Simulation summary

Pt adatoms on Pt(111), periodic surface cell of 1.29 square nanometres | r²SCAN+rVV10//rev-vdW-DF2 (remark: not checked against measurements; lies above a mixture of thinner and denser layers in rev-vdW-DF2) | adsorbate formation energy averaged over the layer, 2.3 nm⁻², taking Pt(s) as the zero of energy for Pt: 0.81 eV | adsorbate formation energy averaged over the layer, 4.7 nm⁻², taking Pt(s) as the zero of energy for Pt: 0.62 eV | adsorbate formation energy averaged over the layer, 7.0 nm⁻², taking Pt(s) as the zero of energy for Pt: 0.46 eV | adsorbate formation energy averaged over the layer, 9.3 nm⁻², taking Pt(s) as the zero of energy for Pt: 0.33 eV | adsorbate formation energy averaged over the layer, 11.7 nm⁻², taking Pt(s) as the zero of energy for Pt: 0.21 eV
bare monoclinic-phase HfO₂ (1̄11) substrate, C atom (bonded to 3 H and N, and to Hf of the surface) of intact adsorbed HfCp(NMe2)3, adsorbed at an areal density of 0.76/nm² | PBEsol ΔSCF on r²SCAN+rVV10 geometries (remark: not checked against measurements) | C 1s core-level shift relative to C bonded to 3 H and one N in gas-phase CpHf(NMe2)3: 0.15 eV
amorphous In2O3, In atom (bonded to 4 O at 2.02 to 2.15 Å), defect-free, quenched sample 2 | r2SCAN (remark: such values missed their lab check, which had only other elements; a learned potential made the glass) | nuclear quadrupole interaction constant C_Q(¹¹⁵In): 192 MHz | quadrupolar asymmetry parameter ηQ: 0.76
Ru on Cu's site in amorphous Cu50Ta50, mean over sites | RPBE on r²SCAN geometries (remark: not checked against measurements; a learned potential made the glass; only 2 sites gave a value) | E_sub with μ_Ru and μ_Cu set to the bulk elements: -0.71 eV
amorphous TiO₂ with 4.1 OH/nm², reaction O-H* + Hf(NMe2)4 → O-Hf(NMe2)3* + HNMe2 (Hf(NMe2)4 = tetrakis(dimethylamido)hafnium) at a full inhibitor layer of butylphosphonic acid (bound by BuPO3H2 + OH* → PC4H10O3* + H2O; 3.4 per nm²), 1.46 nm² periodic slab model | optB88-vdW//r²SCAN+rVV10 (remark: not checked against measurements; from a constrained structure, not a true saddle; one patch of a glass that a learned potential made) | transition-state energy relative to the separated reactants: 4.97 eV | ΔE‡ (from the adsorbed state): 6.30 eV | TS energy on the inhibited surface relative to that on the uninhibited surface, each at its best site: 7.15 eV
zincblende Si₀.₅Ge₀.₅, V_Si–B_Ge complex, an ordered alloy, charge -1, spin 1, about C3v symmetry, nucleus: Ge with 3 Si at 2.42 Å, with the most spin, mean of 3 alike | r²SCAN on HSE06 geometries (remark: the ground state is unsure; the isotropic part lacks core polarization) | ⁷³Ge isotropic HF parameter a: -105 MHz | b(⁷³Ge) (hyperfine tensor with A∥ = a + 2b): -6.69 MHz
bare Mo(110) versus amorphous SiO2 with 4.1 OH per nm², initial uptake of Mo(CO)6 after the inhibitor aniline (100 Pa; a layer with a one-molecule gap in each cell wherever it stays), precursor at 10 Pa | transition-state theory on optB88-vdW//r²SCAN+rVV10 (no better than guessing on published processes) (remark: r2SCAN+rVV10 missed its lab check on sticking probabilities; first steps on ideal surfaces, not a film's selectivity; one patch of a glass that a learned potential made; the slab has a lower form; this approach missed its lab check on selectivity; uptake on Mo(110) may be too high) | log10 of the uptake rate ratio of Mo(110) to SiO₂ at 150 °C: 7.1 | log10 of the uptake rate ratio of Mo(110) to SiO₂ at 250 °C: 6.6 | log10 of the uptake rate ratio of Mo(110) to SiO₂ at 350 °C: 6.2
an O vacancy in amorphous In-Zn oxide (In:Zn = 1:3), 153-atom sample no. 4 | DD-PBE0 (remark: a learned potential made the glass; not checked against measurements) | (+2/0) charge transition level below the conduction band minimum, between the most stable site of each charge state: 0.06 eV
Sc-substituted wurtzite AlN (41.7% of all cation sites) with neighboring c-plane cation layers filled one by one, Al₂₈Sc₂₀N₄₈ supercell, cell relaxed to zero stress, no domain walls | HSE06 | piezoelectric coefficient d33: 12.8 pm/V | piezoelectric coefficient d31: -5.2 pm/V | piezoelectric coefficient d15: -4.2 pm/V | piezoelectric strain coefficient d33,f of a laterally clamped film, along c: 7.20 pm/V
Cu on Al sites at the (211) twin boundary in θ-CuAl₂, substituting on the most compressed Al site, one antisite atom per 0.74 nm² | r2SCAN (remark: not checked against measurements) | solute binding energy relative to a substitutional site in bulk CuAl₂, negative if bound: -0.48 eV
clean Ir(111) surface, surface Ir atom (bonded to 9 Ir, and to Mo of the adsorbate; 0.2 Å above the adsorbate-free surface's top heavy atom) beside the adsorbed product of the step MoF6 → MoF5* + F*, adsorbed at an areal density of 0.98/nm² | r²SCAN ΔSCF on r²SCAN+rVV10 geometries (remark: its lab check passed, but had no case like this; the product may have lower forms) | binding energy Eb of the iridium 4f7/2 level with respect to the Fermi energy after calibration to one experimental line: 60.95 eV | XPS chemical shift of Ir 4f7/2 from the substrate component: 0.14 eV | initial-state contribution to the substrate-referenced iridium 4f7/2 binding-energy shift: -0.16 eV | relaxation contribution to the Ir 4f7/2 chemical shift with respect to the substrate peak: 0.30 eV
gaseous SnCl3(acac)⁺, doublet, cation of: (acetylacetonato)trichlorotin | ωB97X-D3(BJ) | Cl-Sn-O bond angle (min.): 81 ° | widest Cl–Sn–O angle: 164 ° | O–Sn–O valence angle: 76 °
free pair of neutral fluorine and zinc atoms, lowest electronic state found, relative to the separated-atom limit | scalar-relativistic MP2 (remark: not checked against measurements) | V(r = 1 Å): 35.00 eV | V(r = 1.1 Å): 18.55 eV | V(r = 1.2 Å): 8.754 eV | V(r = 1.3 Å): 3.041 eV | V(r = 1.4 Å): -0.209 eV | V(r = 1.5 Å): -1.976 eV
wurtzite ZnO with Mg on 66.7% of the cation sites, (0001) film at -1% biaxial strain, one quasi-random Mg32Zn16O48 cell, uniform polarization reversal through the layered hexagonal structure | PBEsol | spontaneous polarisation along c, taken as half the switched charge: 82.9 μC/cm²
cubic Si [Fd3̄m], decohesion at a (111) layer of aluminum atoms substituting for silicon, Al coverage 1.95 atoms nm⁻² or 1 per 4 primitive 1×1 cells, no net cell charge, cleavage through a 2.36 Å interlayer gap, Al on the relaxed free surface after separation | r2SCAN (remark: may depend on the slab's thickness; may be a surface state) | energy to raise an electron from the highest filled state to the vacuum level at the face with Al: 4.68 eV
amorphous In-Zn oxide (In:Zn = 1:5), Zn atom (bonded to 4 O; 2.50 Å from the defect) at an O vacancy holding two H (charge +2; as one H on metal and a hydroxyl; the missing O was bonded to 1 In and 3 Zn; nearest metals Zn at 1.9 Å, Zn at 2.2 Å, In at 2.3 Å, Zn at 2.8 Å and Zn at 3.1 Å) | HSE06 on r²SCAN geometries (remark: such values missed their lab check; a learned potential made the glass) | nuclear quadrupole coupling constant C_Q of ⁶⁷Zn: -21.7 MHz
clean Rh(111) surface, C atom (bonded to 3 H and N; one of 4 alike) of intact adsorbed SiMe2(NMe2)2, adsorbed at an areal density of 1.01/nm² | r²SCAN ΔSCF on r²SCAN+rVV10 geometries (remark: its lab check passed, but had no case like this) | binding energy Eb of the carbon 1s level with respect to the Fermi energy after calibration to one experimental line: 285.71 eV
gaseous SiMe2I, name: iododimethylsilicon | PBE0-D3(BJ)//ωB97X-D3(BJ) (remark: not checked against measurements) | vertical ionization energy: 7.64 eV | adiabatic ionisation energy: 6.67 eV | vertical EA: 0.88 eV | adiabatic electron affinity (AEA): 1.66 eV | anion vertical detachment energy: 2.29 eV
In-Ga-Zn oxide (amorphous, 5:1:6 metal atomic ratio), Ga atom (bonded to 4 O at 1.81 to 1.90 Å), quenched structure 1, no defects | r2SCAN (remark: such values missed their lab check; a learned potential made the glass) | nuclear quadrupole coupling constant C_Q of ⁷¹Ga: 19.8 MHz | quadrupolar asymmetry parameter ηQ: 0.30
O vacancy near the interface of the (001) face of monoclinic HfO₂ on amorphous SiO₂, 2.6 Å into monoclinic HfO₂ from interface 2, site bonded to 4 Hf | HSE06 (remark: one site in one model; shallow levels aren't counted) | lowest-formation-energy charge state at the VBM of monoclinic HfO₂: 2 e | lowest-energy charge state with EF at the CBM of monoclinic HfO₂: 0.00 e
single Cu atom adsorbed on monolayer MoS₂ | transition-state theory on r²SCAN+rVV10 (remark: this method missed its lab check on barriers) | rate constant k_hop(25 °C) per path, easiest direction: 1.5e+07 s⁻¹ | rate constant k_hop(100 °C) per path, easiest direction: 1.9e+08 s⁻¹ | rate constant k_hop(250 °C) per path, easiest direction: 3.4e+09 s⁻¹ | rate constant k_hop(400 °C) per path, easiest direction: 1.7e+10 s⁻¹
a free-standing (111) film of 5 cation layers cut from monoclinic (P21/c) ZrO2, with 2 H2O taken up on each face per 49 Å² cell | one-shot HSE06 on r²SCAN+rVV10 orbitals and geometries (remark: this method missed its lab check; sensitive to the arrangement of H; the k-mesh can miss a band edge) | ionization energy from the bulk VBM averaged over both surfaces: 7.59 eV
gaseous [Mo(NEtMe)4]2 | PBE0-D3(BJ) | dipole moment: 0.23 D | HOMO energy, E_HOMO: -3.93 eV | theoretical HOMO–LUMO gap: 3.57 eV | zero-point energy (ZPE): 2317.3 kJ/mol | S⦵(298 K): 1202 J/(mol K) | harmonic frequency of the mode with the highest IR intensity: 2978 cm-1
amorphous Ga₂O₃, O atom (bonded to 3 Ga at 1.81 to 1.88 Å), quenched structure 3, no defects | LAK on r²SCAN geometries (remark: such values missed their lab check; a learned potential made the glass) | C_Q(¹⁷O): 4.88 MHz